Calculated properties

Calculations on In3Ga2 (space group P4/mbm) with r2SCAN yield an In 5s orbital occupancy per atom of 1.3, an occupied In 5s band centre relative to EF of -4.44 eV, an In 5p orbital occupancy per atom of 1.6, an occupied In 5p band centre relative to EF of -3.81 eV, a Ga 4s orbital occupancy per atom of 1.2 and an occupied Ga 4s band centre relative to EF of -5.71 eV.

Calculations on V₅Mn (space group Imma) with r2SCAN yield a V 3d orbital occupancy per atom of 4.0, an occupied V 3d band centre relative to EF of -1.46 eV, a Mn 3d orbital occupancy per atom of 5.9 and an occupied Mn 3d band centre relative to EF of -2.08 eV.

Calculations on BiTiRuO6 (space group P312) with r2SCAN yield a Ru 4d orbital occupancy per atom of 5.5, a mean energy of the filled ruthenium 4d states measured from the valence band edge of -4.61 eV, an O 2p orbital occupancy per atom of 4.9 and a mean energy of the filled oxygen 2p states measured from the valence band edge of -3.58 eV.

With r2SCAN+rVV10, we obtain for C₁₇H₁₇ClN₂O₃ (space group P-1) a C 2p orbital occupancy per atom of 2.7, a mean energy of the filled carbon 2p states measured from the valence band edge of -5.16 eV, a H 1s orbital occupancy per atom of 0.7, a mean energy of the filled hydrogen 1s states measured from the valence band edge of -5.70 eV, an O 2p orbital occupancy per atom of 4.3 and a mean energy of the filled oxygen 2p states measured from the valence band edge of -5.01 eV.